First-principles data

- Ni3Al (I4/mmm): DFT (r2SCAN) enthalpy of formation -0.37 eV/atom [observed: Ni3Al (Pm-3m): formation enthalpy = -153.1 kJ/mol]